First-principles data

crystal & symmetry & system & method & remark & result \\
\hline
V$_2$RhPt$_3$ & Pmm2 & - & r2SCAN & - & density of states within about 0.2 eV of the Fermi level 0.736 states/eV per atom \\
ScZnIn$_2$ & Cmcm & neutral Zn vacancy (V$_{\mathrm{Zn}}$), 32 atoms per supercell & r2SCAN+SOC & - & density of states within about 0.4 eV of the Fermi level 0.440 states/eV per atom \\
Nb$_7$Ru(100) & I4/mmm & t$_{film}$ = 11.4 Å & GAM & doubtful: it includes the strain energy of another functional's geometry & surface energy 2.7 J/m2 \\
La$_4$AuAg$_2$Ga(10$\bar{1}$0) & R$\bar{3}$m & t$_{film}$ = 7.6 Å & r2SCAN & - & surface energy 0.9 J/m2 \\
MnFe2PtNi12 & I4/mmm & neutral N interstitial, 32-atom cell & PBEsol & - & density of states within about 0.4 eV of the Fermi level 1.046 states/eV per atom; spin polarisation near the Fermi level -35.74 %; net spin moment of the cell 30.15 μB; largest spin moment on one atom 3.312 μB \\
WMoTe4 & Cmm2 & sheet, 2 layers & rev-vdW-DF2 & - & ionization energy 4.8 eV \\
Ti$_2$TaNb$_8$(110) & C2/m & t$_{film}$ = 8.6 Å & HISS & - & work function 3.7 eV \\
W3Mo2S7Se3 & Cm & sheet, 2 layers & LDA & - & hole mass (harmonic mean over directions) 1.175 m_e \\
V$_{12}$Ga$_2$NiPd & Fm$\bar{3}$ & - & PBEsol & - & formation energy -0.2 eV/atom \\
Fe2NiGa & I4/mmm & (100) surface, 3.5 Å film & PBEsol & - & work function 4.5 eV \\
Fr$_2$Na$_3$I$_5$ & C2/m & - & r2SCAN & - & mean electron effective mass 0.31 m_e \\
SrCu$_2$O$_3$ & Cmmm & Cd on the Sr site (Cd$_{\mathrm{Sr}}$), 1 of 6 replaced & PBEsol & - & density of states within about 0.4 eV of the Fermi level 0.310 states/eV per atom \\